DFT results

Compound & Space group & Case & Theory & Remark & Calculated smallest direct gap [eV] & expt. \\
\hline
wurtzite zinc oxide & P6$_{3}$mc, no. 186 & +0.75% biaxial strain in the (0001) plane & HSE06@PBE & - & 2.445 & unstrained ZnO (P63mc): band gap = 3.3 eV (298 K) \\
BaCaTi2O6 & Fm-3m & +1.5% biaxial strain in the (111) plane, other dimensions held & vdW-DF-cx & - & 1.705 & - \\
GaInO$_{3}$ & R3c, no. 161 & +1.6% uniaxial strain along [11-20] & HSE06@PBE & - & 3.307 & unstrained GaInO3 (β-Ga2O3 type, C2/m): band gap = 3.3 eV (approximate) \\
Ge$_{3}$Hf$_{3}$N$_{8}$ & P-6, no. 174 & -1% biaxial strain in the (0001) plane & HSE06 & - & 2.828 & - \\
LaCsNF & R3m, no. 160 & +3% uniaxial strain along [11-20] & PBE & - & 1.403 & - \\
In$_{2}$Ca$_{3}$As$_{4}$ & Pnnm, no. 58 & +3% biaxial strain in the (010) plane & PBE & doubtful: the gap is so narrow that the bands may be crossed or inverted & 0.126 & - \\
WHfLi$_{2}$O$_{6}$ & C2, no. 5 & - & HSE06@PBE & - & 5.318 & - \\
ScTeCl & - & 2D slab, +3.6% uniaxial strain in its plane, at right angles to a shortest lattice vector, other dimensions held & HSE06 & - & 3.187 & - \\